DFT results

| Crystal | Case | Functional | Remark | log10 of the forward rate constant (s⁻¹) at 25 °C, starting from the adsorbed reactant | log10 of the forward rate constant (s⁻¹) at 250 °C, starting from the adsorbed reactant | log10 of the forward rate constant (s⁻¹) at 600 °C, starting from the adsorbed reactant |
|---|---|---|---|---|---|---|
| hydroxylated (101) face of α-cristobalite (SiO₂) bearing 4.9 Q³ silanols per nm² | etch step (*NH)SiF(CH3)2 + HF(g) + H2O(g) → *NH2 + H2O(g) + SiF2(CH3)2(g) (HF breaking the last Si-N back bond, with H2O as the proton's relay), lateral cell size: 1.63 nm² | transition-state theory on HSE06-D3(BJ)//r2SCAN+rVV10 with a ωB97M-V cluster correction | r2SCAN+rVV10 missed its lab check on barriers; a higher saddle may lie on the way | -0.3 | 5.1 | 7.9 |